Formula & Case & Functional & Remark & Result \\
\hline
an isolated pair of neutral Sb and Au atoms & lowest electronic state found, head-on collision, by centre-of-mass energy & scalar-relativistic ωB97M-V & not checked against measurements & r_min(E = 1 eV) 2.012 Å; r_min(E = 3 eV) 1.922 Å; r_min(E = 10 eV) 1.751 Å; r_min(E = 30 eV) 1.539 Å; r_min(E = 100 eV) 1.276 Å; r_min(E = 300 eV) 1.023 Å \\
isolated system of one neutral lithium atom and one neutral vanadium atom & collision: head-on, energy: CM frame, electronic state: lowest found & scalar-relativistic PBE0 & not checked against measurements & r_min(E = 1000 eV) 0.2555 Å; r_min(E = 3000 eV) 0.1415 Å \\